Simulation summary

tetragonal K$_2$NbTlPo$_4$ (#121) by r²SCAN+rVV10 => net magnetic moment 0.00 μB/atom
BiAsBr₅Cl (P1̄) by PBE+D3 => net magnetic moment 0.00 μB/atom
Ag2HgI4 (I-4) by r2SCAN => net magnetic moment 0.00 μB/atom
orthorhombic silver sulfate (#70) by r²SCAN+D4 => net magnetic moment 0.00 μB/atom
orthorhombic Na$_2$CdGeO$_4$ (#31) by r2SCAN => net magnetic moment 0.00 μB/atom
Mn2O3 (Ia-3) by r²SCAN+U => net magnetic moment 1.60 μB/atom
tetragonal CoOs$_4$Ir$_4$ (#139) by PBE => net magnetic moment 0.00 μB/atom
monoclinic Na$_2$La$_2$(CN$_2$)$_3$(N$_3$)$_2$ (#12) by r2SCAN => net magnetic moment 0.00 μB/atom
YCd2 (P4/nmm) by r2SCAN => net magnetic moment 0.00 μB/atom
triclinic CdGaCl$_4$ (#2) by rev-vdW-DF2 => net magnetic moment 0.00 μB/atom
Cl2O4 (Pnma) by r²SCAN+D4 => net magnetic moment 0.00 μB/atom
monoclinic K$_3$GaO$_3$ (#12) by r²SCAN+rVV10 => net magnetic moment 0.00 μB/atom
Cu(OH)F (P212121) by r²SCAN+rVV10 => net magnetic moment 0.00 μB/atom
monoclinic Ce$_3$NiSb$_6$ (#12) by r2SCAN => net magnetic moment 0.07 μB/atom
Ba(N3)2 (P21/m) by r²SCAN+rVV10 => net magnetic moment 0.00 μB/atom
trigonal Li$_4$FeNiSi$_6$ (#164) by r2SCAN => net magnetic moment 0.00 μB/atom
tetragonal LuCo$_4$B$_4$ (#137) by r2SCAN => net magnetic moment 0.00 μB/atom
U2CoBiSb3 (P-4m2) by r²SCAN+rVV10 => net magnetic moment 0.00 μB/atom
KCr2O4 (P21/m) by r²SCAN+rVV10 (remark: the magnetic order is undecided) => net magnetic moment 0.71 μB/atom
Mg(ClO2)2·6H2O (P42/nmc) by r²SCAN+rVV10 => net magnetic moment 0.00 μB/atom
triclinic Co$_8$O(PO$_4$)$_4$Cl$_3$ (#1) by HSE06 => net magnetic moment 0.03 μB/atom
orthorhombic CsNa$_2$AuO$_2$ (#58) by r2SCAN => net magnetic moment 0.00 μB/atom
rhombohedral MnPdAc$_2$O$_6$ (#148) by r²SCAN+U => net magnetic moment 0.00 μB/atom
trigonal Rh$_2$IrPt (#164) by r2SCAN => net magnetic moment 0.00 μB/atom
monoclinic PaOF$_3$ (#12) by r²SCAN+rVV10 => net magnetic moment 0.00 μB/atom
monoclinic EuZrSiO$_5$ (#15) by r²SCAN+rVV10 (remark: the magnetic order is undecided) => net magnetic moment 0.88 μB/atom
rhombohedral Rb$_2$AcSe$_2$ (#166) by r²SCAN+rVV10 => net magnetic moment 0.00 μB/atom
Li8CrO6 (P63cm) by r2SCAN (remark: the magnetic order is undecided) => net magnetic moment 0.00 μB/atom
trigonal RbBe$_2$AlF$_8$ (#147) by r²SCAN0 => net magnetic moment 0.00 μB/atom
K4CuFeS4 (I222) by r2SCAN => net magnetic moment 0.00 μB/atom
BaZnSb (Immm) by r2SCAN => net magnetic moment 0.00 μB/atom
KTaO3 (Pm-3m) by r²SCANh => net magnetic moment 0.00 μB/atom